First-principles data

Within LDA, La-doped rutile TiO2 with 2 La replacing Ti and 1 O vacancy per 8 formula units (lowest-energy site configuration examined, film of (110) orientation biaxially strained to +2%, P1 space group, axes as in ideal rutile with b ≥ a) (remark: the same calculation in r2SCAN+rVV10 missed its lab check; the rutile cell is partly reconstructed; for one orientation of the dopants; r2SCAN+rVV10 missed a lab check of how strain shifts anatase's soft mode; undoped rutile TiO2 comes out much too soft) is found to have an ω_soft (E ∥ a) of 183 cm-1, a soft-mode frequency along the b axis of 210 cm-1, a polar soft-mode frequency ωSM along c of 210 cm-1, a relative weight of the soft mode in the phonon part of the permittivity (E ∥ a) of 0.12, a ratio of the soft-mode dielectric strength to the ionic permittivity along b of 0.16 and a soft-mode share of the c-axis lattice permittivity of 0.14.
Within CCSD(T)//ωB97X-D3(BJ), the gas-phase dissociative electron attachment e⁻ + InH3(OMe2) → InH3⁻ + Me2O (remark: not checked against measurements) is found to have a 0 K thermochemical limit for the reaction of 0.06 eV.
dissociative electron attachment to gas-phase RuI4 yielding RuI3⁻ + I was studied in ωB97M-V//ωB97X-D3(BJ) (remark: not checked against measurements; unsure, as CCSD(T) disagrees), where its 0 K thermochemical limit for the reaction equals -2.49 eV.
The reaction O-H* + WCl5 → O-WCl4* + HCl at a full inhibitor layer of acetic acid (bound by AcOH + OH* → C2H3O2* + H2O; 5.4 per nm²) on amorphous Al2O3 with 7.2 OH per nm² (1.11 nm² cell, gas at 10 Pa) was studied in transition-state theory on rev-vdW-DF2//r²SCAN+rVV10 (remark: not checked against measurements; a surface atom is drawn up, over an unknown barrier; an unconfirmed saddle; one patch of a glass that a learned potential made; other bonds change too; the reference layer relaxed to a lower form; the slab has a lower form; with estimated vibrations), where its log10 of net reaction events per site per second at 250 °C, disregarding competing reactions equals -17.8, its log10 of net reaction events per site per second at 400 °C, disregarding competing reactions equals -14.0 and its log10 of net reaction events per site per second at 550 °C, disregarding competing reactions equals -11.5.
Within ωB97M-V/SMD//B3LYP-D4 with no outer waters, the [AlF5(H2O)]²⁻ dianion in the aqueous phase (singlet state, octahedral geometry) is found to have an E_HOMO of -10.733 eV, a LUMO eigenvalue (state may have diffuse character) of 0.831 eV, an implicit-solvent free energy of solvation of -954.4 kJ/mol and a dipole moment in the center-of-mass frame of 7.82 D.
N on O's site in amorphous In-Ga-Zn oxide (In:Ga:Zn = 10:1:1) (mean over sites) was studied in r2SCAN (remark: a learned potential made the glass; not checked against measurements, and a related check on crystals missed; the sites that gave a value needn't be typical), where its energy of reaction of ½N2 with the oxygen vacancy of charge 0 to give a filled site of charge -1 (Fermi level at the bottom of the conduction band, negative if energetically favourable) equals 0.99 eV and its energy of reaction of ½N2 with the oxygen vacancy of charge +2 to give a filled site of charge -1 (Fermi level at the bottom of the conduction band, negative if energetically favourable) equals 1.59 eV.
a B1-SrO/B1-BaO (111) superlattice (alternating layers 2 and 1 cation planes thick, mechanically free) was studied in r²SCAN+rVV10 (remark: not checked against measurements), where its energy relative to 0.667 rock-salt SrO + 0.333 rock-salt BaO equals 39.5 meV per formula unit.
Within LAK on r²SCAN geometries, an O atom (bonded to 2 In, 1 Ga and 1 Zn at 1.92 to 2.29 Å) in amorphous phase of In-Ga-Zn-O with 1:2:1 cation stoichiometry (defect-free quenched configuration #4) (remark: such values missed their lab check; a learned potential made the glass) is found to have a ¹⁷O NMR quadrupolar coupling parameter C_Q of 2.60 MHz.
Within r²SCAN+rVV10, rock salt Ga0.75Sc0.25N with compensating vacancies on 4.17% of the cation sites and compensating vacancies on 4.17% of the N sites (stress-free, one quasi-random Ga34Sc12N46 cell) (remark: this method missed its lab check) is found to have an energy difference from the wurtzite phase, E − E_wurtzite of 353.1 meV per formula unit.
the gas-phase reaction Ru(chd)(CO)2 + B(OH)(OSiH3)2 → RuH(OB(OSiH3)2)(chd)(CO)2 (second reactant: a molecular model of boron's hydroxyl; surface modeled: silica; chd: 1,3-cyclohexadiene) was studied in r²SCAN-D4//ωB97X-D3(BJ) (remark: not checked against measurements), where its activation enthalpy at 298 K relative to the separated reactants on the singlet surface equals 65.8 kJ/mol.
Within ωB97M-V/SMD//B3LYP-D4, the aqueous cleavage of the Si-Ge bond of Si(OSiH3)3-GeH3 (a cluster model of SiGe under its native oxide) by water (associative route in pure H₂O, 3 explicit waters in addition to the reactants) (remark: this method missed its lab check; the change with temperature is unreliable; ωB97M-V's barriers for Ge and SiGe are far above those from measured etch rates) is found to have a largest free energy barrier at 80 °C measured from the reactants or any preceding minimum of 101.8 kJ/mol, a log10 of the reaction rate per bond in 1/s from the Eyring equation for pure water at 80 °C of -2.2, a largest free energy barrier at 160 °C measured from the reactants or any preceding minimum of 115.5 kJ/mol and a log10 of the reaction rate per bond in 1/s from the Eyring equation for pure water at 160 °C of -1.0.
Within r²SCAN+rVV10, the reaction Mo(CO)6 → Mo(CO)5* + CO on amorphous TiO2 with 4.1 OH per nm² (1.46 nm² cell) (remark: one patch of a glass that a learned potential made) is found to have a final-state (FS) bond length of the new Mo–O bond of 2.28 Å.
Ti at the Cu/TiN coincidence interface (Cu(111) ∥ TiN(111), Ti-terminated) (1 solute per 0.66 nm², 4:3 surface unit cell match, twist angle 30°, TiN strain -2.4% and -2.4%) was studied in RPBE (remark: not checked against measurements; an idealized interface, with no sites tried inside the TiN), where its min E_seg vs. substitutional solute in bulk Cu (E_seg < 0: segregation favored) equals -0.21 eV.
gaseous ZrBr2 (name: zirconium dibromide) was studied in PBE0-D3(BJ)//ωB97X-D3(BJ) (remark: not a one-electron transition, so may not be a spectrum's first strong band), where its vertical IP equals 7.45 eV.
Oxygen displaced off-center from the silicon lattice site in dinickel silicide (Pnma) was studied in RPBE (remark: not checked against measurements), where its ΔEf relative to the most stable O site (Ni-rich limit set by E_f = 0 for a native defect) equals 0.06 eV, its ΔEf relative to the most stable O site (Si-rich limit set by E_f = 0 for a native defect) equals 3.08 eV and its formation energy above that of the most favorable O site, for chemical potentials at the middle of their allowed range equals 1.55 eV.
An O atom (bonded to 2 Ga and 1 Zn; 3.92 Å from the defect) at an O vacancy holding one H (charge +1; as H on metal; the missing O was bonded to 2 In and 1 Zn; nearest metals Zn at 2.1 Å, In at 2.1 Å, In at 2.1 Å, Ga at 3.0 Å and Zn at 3.5 Å) in melt-quenched amorphous InGaZnO4 (quench rate 3 K/ps) was studied in r2SCAN (remark: such values missed their lab check; a learned potential made the glass; the sign means little, as η is near 1), where its ¹⁷O NMR quadrupolar coupling parameter C_Q equals 4.79 MHz and its η (EFG) equals 0.96.
Within optB88-vdW//rev-vdW-DF2, the reaction Al(C2H5)I2* → AlI2* + C2H5* on Al/Sc-terminated Al3Sc(111) (remark: the same calculation in rev-vdW-DF2 missed its lab check) is found to have an intrinsic activation energy of the surface step, from the adsorbed reactant of 1.13 eV and a transition-state energy referenced to the vapor-phase reactant of -1.26 eV.
Within rev-vdW-DF2, the reaction Rh(C2H4)2(acac)(g) + 19/2 O3(g) → Rh(s) + 2 C2H4(g) + 3 CO2(g) + 2 CO(g) + 19/2 O2(g) + 7/2 H2O(g) (acac: acetylacetonate) (remark: this method missed its lab check, putting depositions too far uphill) is found to have a reaction energy without zero-point or thermal corrections of -29.44 eV, a Gibbs free energy of reaction at 200 °C and 1 bar partial pressure of each gas of -36.32 eV, a Gibbs free energy of reaction at 300 °C and 1 bar partial pressure of each gas of -37.73 eV and a Gibbs free energy of reaction at 400 °C and 1 bar partial pressure of each gas of -39.11 eV.
Within transition-state theory on rev-vdW-DF2//r²SCAN+rVV10, the reaction H* + H* → H2(g) (recombinative desorption) with one atom from each of two neighbouring top atoms that aren't dimerised (GeH-H and GeH-H) on H-covered Si(001)-2×1, with its top layer of Ge (2.36 nm² supercell) (remark: r2SCAN+rVV10 missed its lab check on barriers; a lower path may exist) is found to have a base-10 logarithm of the barrier-crossing rate constant in s⁻¹ at 400 °C of -0.1, a base-10 logarithm of the barrier-crossing rate constant in s⁻¹ at 600 °C of 3.2, a base-10 logarithm of the barrier-crossing rate constant in s⁻¹ at 800 °C of 5.3 and a base-10 logarithm of the barrier-crossing rate constant in s⁻¹ at 1000 °C of 6.7.
vanadium trialuminide (I4/mmm) (off-stoichiometric, +0.2 at.% Al, Strukturbericht D0_22) was studied in PBEsol + transition-state theory with r²SCAN vibrations (remark: the same calculation in r2SCAN missed its lab check on diffusion in compounds; a lower path may exist; uses lower magnetic states in which it wasn't relaxed), where its diffusion activation energy Q in the c direction at 300 °C for net transport of entire formula units (not tracer diffusion) equals 4.78 eV, its base-10 logarithm of the formula-unit diffusion coefficient for net, non-tracer transport parallel to c, in cm²/s, at 100 °C equals -63.6, its base-10 logarithm of the formula-unit diffusion coefficient for net, non-tracer transport parallel to c, in cm²/s, at 300 °C equals -41.1 and its base-10 logarithm of the formula-unit diffusion coefficient for net, non-tracer transport parallel to c, in cm²/s, at 400 °C equals -34.8.
the gas-phase reaction Y(vinyl)3 → YH(vinyl)2 + C2H2 was studied in ωB97M(2)//PBE0-D3(BJ) (remark: not checked against measurements), where its reaction enthalpy at 298 K equals 191.1 kJ/mol.
One N2 molecule in glassy Al2SiO5 (passing through a ring of 3 Al, 3 Si and 6 O at one periodic cell's bottleneck, centred 1.95 Å from the nearest atom of the undisturbed structure, closest contact 2.25 Å between N of the gas and O of the glass) was studied in transition-state theory on r²SCAN+rVV10 (remark: not checked against measurements; a learned potential made the glass; bonds of the glass change; the top is approximate, as no saddle converged; uncertain by an order of magnitude or more; a real film may be far more permeable), where its log₁₀ gas permeability in mol·m/(m²·s·Pa), that cell, dilute limit, 25 °C equals -65.9, its log₁₀ gas permeability in mol·m/(m²·s·Pa), that cell, dilute limit, 200 °C equals -47.4, its log₁₀ gas permeability in mol·m/(m²·s·Pa), that cell, dilute limit, 400 °C equals -37.9 and its log₁₀ gas permeability in mol·m/(m²·s·Pa), that cell, dilute limit, 900 °C equals -28.3.
Within r²SCAN+rVV10, HBr/a-HfO2 (coverage 5.0 nm⁻², clean starting surface) (1.20 nm² supercell) (remark: a rebuilt layer, which a real surface needn't reach; one patch of a glass that a learned potential made) is found to have an average Bader charge before modification on lifted surface O bonded to 1 added H of -1.32 e, a ⟨q_Bader⟩ after modification, lifted surface O bonded to 1 added H of -1.30 e, a mean interatomic distance r(O–Hf) in the unmodified structure for back bonds that remain intact when surface O binds 1 added H and is lifted of 2.060 Å and an average length of the remaining back bonds to Hf on the modified surface, for lifted surface O binding 1 added H of 2.134 Å.
Within r²SCAN+rVV10, anatase-type TiO2 with Ti-site co-doping by 1 Sc and 1 Sb per 8 formula units (lowest-energy configuration found, zero stress, space group Cm, ideal anatase axes with a ≤ b) (remark: not checked against measurements; the cell is polar, so this may be a frozen ferroelectric's response; includes local shifts around the defects) is found to have a point-charge polarization with formal ionic charges of 1.7 μC cm⁻².
The band of the antisymmetric Ge-H stretch of GeH3 bonded to Si (2 modes per cell) at the reacting site after the step GeH4(g) → GeH3* + H* (at two neighbouring top atoms (bare Si and bare Si)) on otherwise H-covered Si(111) (1.2 nm² cell) was studied in PBEsol (remark: not checked against measurements; the product may have lower forms; rough, from few k-points), where its IR band intensity per simulation cell (sum over both field directions parallel to the surface) equals 220 km/mol.
Within ωB97M-V without VV10//ωB97X-D3(BJ), gaseous MgCp2 (name: bis(cyclopentadienyl)magnesium) is found to have a dipole moment μ of 0.00 D.
Within a collision-limit estimate on r²SCAN-D4//PBE0-D3(BJ), the gas-phase reaction TiF(NMe2)3 → TiF(NMe2)2 + NMe2 (remark: not checked against measurements) is found to have a log₁₀ of the upper-bound high-pressure-limit rate coefficient in s⁻¹ at 200 °C of -15.1, a log₁₀ of the upper-bound high-pressure-limit rate coefficient in s⁻¹ at 300 °C of -9.0 and a log₁₀ of the upper-bound high-pressure-limit rate coefficient in s⁻¹ at 400 °C of -4.6.
cobalt disilicide (Fm-3m) (fluorite structure, equibiaxial tensile strain in the (110) plane, relaxed along the plane normal) was studied in RPBE, where its in-plane Cauchy stress (σ1 + σ2)/2 under 0.8% biaxial strain equals 2.13 GPa, its in-plane Cauchy stress (σ1 + σ2)/2 under 2% biaxial strain equals 4.78 GPa and its in-plane Cauchy stress (σ1 + σ2)/2 under 4% biaxial strain equals 7.68 GPa.
t-ZrO2:Ga (P42/nmc) with 6.25% Ga on the cation sublattice and 1.56% charge-compensating V_O on the O sublattice (Zr30Ga2O63 SQS supercell, one configuration, matched to the polar phase's (111) plane at 0% biaxial strain, own lowest-energy orientation) was studied in r²SCAN+rVV10 (remark: this method missed its lab check), where its mean static dielectric constant at fixed strain equals 42.6, its strain-clamped static relative permittivity normal to the film, c axis at about 55° to the normal equals 40.8, its lowest principal static dielectric constant at constant strain equals 19.1, its intermediate principal component of the static permittivity tensor (clamped) equals 52.6 and its highest principal static k value at fixed strain equals 56.1.
an undercoordinated Ge atom (three bonds to Si, one dangling bond) near the boundary between SiO2 and the (001) surface of relaxed Si0.75Ge0.25 (0.6 Å deep in Si0.75Ge0.25, measured from interface 2) was studied in HSE06 (remark: one site in one model; this method missed its lab check), where its A_iso(73Ge) of the atom with the highest spin population, q = 0 equals -156.3 MHz.
the elementary step CH3CH2CH2CH* + * → CH3CH2CH2C* + H* on Ru(10-11) was studied in RPBE//rev-vdW-DF2 (remark: not checked against measurements), where its ΔE_rxn (species adsorbed separately) equals -0.73 eV.
Within HSE06 on r²SCAN geometries, an H atom (neighbours In at 1.79 Å (which has 3 O), Zn at 1.91 Å (3 O); nearest O at 2.91 and 2.93 Å) at an O vacancy holding two H (charge 0; as two H on metals; the missing O was bonded to 1 In, 1 Ga and 2 Zn; nearest metals In at 1.9 Å, Zn at 2.4 Å, Zn at 2.4 Å, Ga at 2.7 Å and Zn at 3.4 Å) in amorphous phase of In-Ga-Zn-O with 1:1:2 cation stoichiometry (remark: such values missed their lab check, which had only other elements; a learned potential made the glass; includes a lasting rearrangement of the glass) is found to have a C_Q(²H) of 0.052 MHz and a η (EFG) of 0.42.